First-principles data

Compound; Space group; Functional; Result; observed
Cu5S3Se2; R3m; GGA-PBE; "mass density 5.015 g cm⁻³; mean distance to the closest neighbouring atom 2.275 Å; a-axis length 3.720 Å; c-axis lattice parameter 47.40 Å; average nearest-neighbor distance at the 4-coordinate Cu site 2.313 Å"; -
NaGaSeTe; R3m; PBE+D3(BJ); "mass density 4.125 g cm⁻³; mean distance to the closest neighbouring atom 2.748 Å; a-axis length 4.251 Å; c-axis lattice parameter 23.10 Å; average nearest-neighbor distance at the 4-coordinate Na site 2.866 Å"; -
GeO2; I41/amd; GGA-PBEsol; "mass density 5.508 g cm⁻³; mean distance to the closest neighbouring atom 1.878 Å; a-axis length 3.722 Å; c-axis lattice parameter 9.106 Å; average nearest-neighbor distance at the 6-coordinate Ge site 1.895 Å"; GeO2 (phase not stated): density 4.228 g/cm³ (298 K)
SiGe7; P3m1; GGA-PBE; "mass density 4.753 g cm⁻³; mean distance to the closest neighbouring atom 2.465 Å; a-axis length 4.040 Å; c-axis lattice parameter 13.26 Å; average nearest-neighbor distance at the 4-coordinate Si site 2.452 Å"; -
MoWS4; P-3m1; PBE+D3(BJ); "mass density 6.513 g cm⁻³; mean distance to the closest neighbouring atom 2.404 Å; a-axis length 3.151 Å; c-axis lattice parameter 24.20 Å; average nearest-neighbor distance at the 6-coordinate W site 2.407 Å"; -
Cs4GaNbCl12; R-3m; GGA-PBEsol; "mass density 3.409 g cm⁻³; mean distance to the closest neighbouring atom 2.594 Å; a-axis length 7.287 Å; c-axis lattice parameter 35.59 Å; average nearest-neighbor distance at the 6-coordinate Nb site 2.358 Å"; -
HgSb3; I4/mmm; r2SCAN meta-GGA; "mass density 8.783 g cm⁻³; mean distance to the closest neighbouring atom 3.264 Å; a-axis length 5.253 Å; c-axis lattice parameter 7.754 Å; average nearest-neighbor distance at the 14-coordinate Sb site 3.480 Å"; -
Mg3O2Se; P-3m1; r2SCAN meta-GGA; "mass density 4.027 g cm⁻³; mean distance to the closest neighbouring atom 2.283 Å; a-axis length 3.285 Å; c-axis lattice parameter 8.115 Å; average nearest-neighbor distance at the 6-coordinate Mg site 2.338 Å"; -